When diamond cubic silicon is calculated with PBE, the Poisson's ratio (Hill average) is 0.215, the Vickers hardness (empirical estimate) is 9.465 GPa, the longitudinal speed of sound in a polycrystal is 8.695 km/s, the transverse speed of sound in a polycrystal is 5.242 km/s and the elastic Debye temperature is 631.1 K. When Si (Fd-3m) is measured, the Poisson's ratio is 0.28 (298 K), the microindentation hardness is 1150 kgf/mm², the longitudinal speed of sound is 8429 m/s, the transverse speed of sound is 5.84 km/s and the Debye temperature is 645 K (diamond, 300 K).